Simulation summary

## ScInO3 (R32), neutral In interstitial, 40-atom cell
PBEsol results
maximum host-atom displacement: 0.606 Å

## tetragonal Ge2PbSi (P-4m2, tetragonal), neutral native Pb interstitial, 32-atom supercell
PBEsol results
remark: doubtful: the cells may differ in a second way, such as a distortion that only some of them made, so their differences needn't come from the stated change
maximum host-atom displacement: 1.101 Å